Cu4ZnAl (C2/m) by r²SCAN (remark: doubtful: it relaxed to a cell whose proportions differ from the given one's by over 8%) → formation energy -0.15 eV/atom